Simulation summary

Within r2SCAN+rVV10, a 2-atom Ru cluster on the hydroxylated α-Al2O3(0001) surface (bridging OH density 15.3 nm⁻²) (lowest form found, unreacted with the surface) (remark: this method missed its lab check; rests on an intact structure that is metastable against reacting with the surface) is found to have a binding energy per atom relative to isolated adatoms (positive = bound) of 1.30 eV and an adatom detachment energy (one atom, final state an isolated adatom) of 2.60 eV. Within rev-vdW-DF2, an adsorbed indium cluster of 6 atoms on single-layer WSe2 (lowest form found, unreacted with the surface) (remark: the same calculation in r2SCAN+rVV10 missed its lab check) is found to have a binding energy per atom relative to isolated adatoms (positive = bound) of 0.78 eV, a mean adsorption energy per atom relative to free atoms (positive = exothermic) of 1.72 eV, an E_4 + E_2 − EN (adsorbed clusters, N the total number of atoms) of 1.50 eV and an E_3 + E_3 − EN (adsorbed clusters, N the total number of atoms) of 2.08 eV. Within r2SCAN+rVV10, a 3-atom Ni cluster on bare NiSi(010), in the setting Pnma, whose b is the shortest axis (lowest form found, including any reaction with the surface) (remark: this method missed its lab check; may include a change of the surface itself; it reacts with the surface, and a lower structure may well be missing; the thin slab distorts; the surface is metastable, as it has a lower form) is found to have a binding energy per atom relative to isolated adatoms (positive = bound) of 0.04 eV, an E_f/atom, referenced to the bulk metal of -0.58 eV and a mean adsorption energy per atom relative to free atoms (positive = exothermic) of 5.43 eV. Pt2 supported on 4H-SiC(0001) with one H bonded to every surface Si atom (lowest form found, including any reaction with the surface) was studied in GGA-PBEsol (remark: the same calculation in r2SCAN+rVV10 missed its lab check; it reacts with the surface, and a lower structure may well be missing), where its binding energy per atom relative to isolated adatoms (positive = bound) equals 0.38 eV and its E_f/atom, referenced to the bulk metal equals 1.27 eV. Within r2SCAN+rVV10, 3-atom Pd nucleus on a Ru(0001) substrate (lowest form found, unreacted with the surface) (remark: this method missed its lab check) is found to have a binding energy per atom relative to isolated adatoms (positive = bound) of 0.22 eV, an adatom detachment energy (one atom, final state an isolated adatom) of 0.42 eV and a mean adsorption energy per atom relative to free atoms (positive = exothermic) of 4.32 eV. 4-atom Sn nucleus on a Cu(111) substrate (lowest form found, unreacted with the surface) was studied in RPBE (remark: the same calculation in r2SCAN+rVV10 missed its lab check; a larger cell may hold a lower, longer shape), where its binding energy per atom relative to isolated adatoms (positive = bound) equals 0.32 eV, its adatom detachment energy (one atom, final state an isolated adatom) equals 0.51 eV, its mean adsorption energy per atom relative to free atoms (positive = exothermic) equals 3.15 eV and its E_2 + E_2 − EN (adsorbed clusters, N the total number of atoms) equals 0.61 eV. a 5-atom Co cluster on bare RuO2(110) (lowest form found, unreacted with the surface) was studied in RPBE (remark: the same calculation in r2SCAN+rVV10 missed its lab check; the slab's magnetism may be an artefact), where its binding energy per atom relative to isolated adatoms (positive = bound) equals 0.45 eV, its adatom detachment energy (one atom, final state an isolated adatom) equals 0.76 eV, its E_f/atom, referenced to the bulk metal equals 0.94 eV and its mean adsorption energy per atom relative to free atoms (positive = exothermic) equals 3.42 eV. Rh_3/CH3–Si(111) (one CH3 on each top-layer Si atom) (lowest form found, unreacted with the surface) was studied in r2SCAN+rVV10 (remark: this method missed its lab check; may include a change of the surface itself; an atom lies within the surface; includes the cost of raising sunken adatoms to the surface), where its binding energy per atom relative to isolated adatoms (positive = bound) equals -2.21 eV.